Computed values

When CaC₂-I (I4/mmm) (-1.5% [110] uniaxial strain) is calculated with DFT-PBEsol, the calculated VBM–CBM gap is 1.0 eV.